DFT results

## formation of C* and N* from surface-bound CN on the (110) facet of Mo with preadsorbed O at an areal density of 10.7 nm⁻², 1.12 nm² cell
harmonic transition-state theory on rev-vdW-DF2 results
remark: this method missed its lab check on clean surfaces' barriers; the layer rearranges into a higher form than its reference, and a lower one may exist; the layer has a lower arrangement that the search missed; the barrier may be far too high, as the path may not begin at the reactant's lowest pose; the surface itself rearranges
log10 kb (s⁻¹ per site, unit coverages) at 300 °C: -8.1

## reaction of adsorbed Al(C2H5)2 with adsorbed TiCl4 to give adsorbed Al(C2H5)2Cl and adsorbed TiCl3 on Al-terminated γ-TiAl(110)
harmonic transition-state theory on optB88-vdW//rev-vdW-DF2 results
remark: the same calculation in rev-vdW-DF2 missed its lab check on barriers; the program warned about an electronic state; a reactant or product has no intact minimum
log10 kb (s⁻¹ per site, unit coverages) at 300 °C: 10.3

## reaction Ru(C6H6)(tmm)* → Ru(CH2C(CH)CH2)(C6H6)* + H* on Ru(0001), tmm: trimethylenemethane
harmonic transition-state theory on RPBE//rev-vdW-DF2 results
log10 kb (s⁻¹ per site, unit coverages) at 300 °C: -8.4
base-10 logarithm of the reactive sticking coefficient at 300 °C: -8.1

## elementary step COOH* → CO* + OH* over the Si termination of hexagonal MoSi2(10-11)
harmonic transition-state theory on r²SCAN+rVV10//rev-vdW-DF2 results
remark: the same calculation in rev-vdW-DF2 missed its lab check on barriers
log10 kb (s⁻¹ per site, unit coverages) at 300 °C: -5.3

## Hf(NH2)Br* → Hf(HBr)(NH)* on Hf/N-terminated HfN(100)
harmonic transition-state theory on RPBE//rev-vdW-DF2 results
remark: the program warned about an electronic state; a pose with a barely broken bond is lower; probably too high; only an estimate, as no saddle converged
lg(k_rev/s⁻¹) at 300 °C: 13.1

## reaction TiCpCl3* → TiCpCl2* + Cl* on Si-terminated C49-TiSi2(021) (axes a < c < b)
harmonic transition-state theory on rev-vdW-DF2 results
remark: this method missed its lab check on barriers; the surface itself rearranges; DFT didn't follow the whole path
log10 kb (s⁻¹ per site, unit coverages) at 300 °C: -4.3

## the reaction O3* → O2* + O* on Ir(111) precovered with 9.7 O per nm², 1.03 nm² cell
harmonic transition-state theory on r²SCAN+rVV10//rev-vdW-DF2 results
remark: the same calculation in rev-vdW-DF2 missed its lab check on clean surfaces' barriers; the layer rearranges into a higher form than its reference, and a lower one may exist; the search may have missed a lower arrangement of the layer; the barrier may be too low, as DFT didn't follow the whole path
log10 kb (s⁻¹ per site, unit coverages) at 300 °C: 2.0
log10(sr) at 300 °C, with sr the reactive sticking coefficient without blocking by the layer: 0.0

## the reaction CH3CHCHC* → CH3CCHC* + H* on Al-terminated θ-CuAl2(001)
harmonic transition-state theory on r²SCAN+rVV10//rev-vdW-DF2 results
remark: the same calculation in rev-vdW-DF2 missed its lab check on barriers; the surface itself rearranges
log10 kb (s⁻¹ per site, unit coverages) at 300 °C: 7.0